Calculated properties

HSE06 gives I₂OTa in Pmmn, no. 59 a formation energy of -1.42 eV/atom.
HSE06 predicts that La₂O₇Si₂ in P2₁/c, no. 14 has a formation energy of -3.35 eV/atom.
r2SCAN gives CaIr in P6₃/mmc, no. 194 a formation energy of -0.44 eV/atom.
PBEsol predicts that Zr3Ta2Ga3C in P63/mcm has a formation energy of -0.63 eV/atom.